Calculated properties

Y3InP3N (space group No. 123)
functional: SevenNet-0 (machine-learned potential)
remark: doubtful: the cell and its end members may not have kept one structure
mixing enthalpy with respect to Pm-3m Y3InN4 and Pm-3m Y3InP4: 214.3 meV atom⁻¹